Computed values

RbOsV2O8 (rubidium osmium vanadium oxide) in P-1 / DFT-r2SCAN / E_coh (SOC) 5.50 eV atom⁻¹